Computed values

2H-AlN, C–Ge complex (C_N–Ge_Al), charge -1, spin 1/2, about Cs symmetry, nucleus: Al with 4 N at 1.88 to 1.90 Å, 5.23 Å from the atom with the most spin, mean of 2 alike; DD-PBE0 on HSE06 geometries (remark: this charge is never the stable one); ²⁷Al C_Q 1.94 MHz; net spin within the atom's Voronoi cell 0.003 electrons
α-Al2O3 (R-3c), Hg dopant on an Al site (Hg_Al), charge 0, spin 1/2, about C1 symmetry, nucleus: Al with 6 O at 1.84 to 1.97 Å, 1.89 Å from the atom with the most spin; PBEsol on HSE06 geometries; ²⁷Al C_Q -2.83 MHz; net spin within the atom's Voronoi cell -0.002 electrons